Computed values

With r2SCAN meta-GGA, we obtain for Fe3Pd4Cu (P4/mmm) a largest atomic moment of 3.31 μB, a magnetisation of 1.15 T, a size of the spin polarisation at Fermi level of 58 % and a lead of parallel spins over the best other order of 4.6 meV per magnetic atom. Calculations on LaTi6O12 (C2/m) with r2SCAN meta-GGA (remark: the magnetic order is undecided) yield a largest atomic moment of 0.42 μB, a magnetisation of 0.16 T, a size of the spin polarisation at Fermi level of 92 % and a lead of parallel spins over the best other order of 2 meV per magnetic atom. Calculations on SrAg3F6 (Cmmm) with r2SCAN meta-GGA yield a largest atomic moment of 0.46 μB, a magnetisation of 0.00 T and a lead of parallel spins over the best other order of -1 meV per magnetic atom. With r²SCAN+U, we obtain for LiVOF3 (P2_1) (remark: the magnetic order is undecided) a largest atomic moment of 0.76 μB, a magnetisation of 0.17 T and a lead of parallel spins over the best other order of 0.0 meV per magnetic atom.